r2SCAN meta-GGA predicts that a (010)-oriented surface of ordered Cd0.2Hg0.8S0.2Se0.8 (space group #44) (6.5 Å slab) has a mean nearest-neighbor separation of 2.591 angstrom, a vertical distance between the film's topmost and bottommost nuclei of 4.800 angstrom and a shortest nearest-neighbor distance of 2.502 angstrom.